Computed values

formula  case  theory  remark  interatomic distance of the F-Ti bond (adsorbate to substrate) [Å]  perpendicular height above the outermost heavy atom of the adsorbate-free substrate [Å]
bare TiN(100)  F atom (bonded to Ti of the surface; one of 3 alike) of reacted SF4 (split into FS (on Ti) and 3 × F (on Ti)), coverage 0.86 per nm²  r2SCAN+rVV10  other products may be lower  1.79  1.9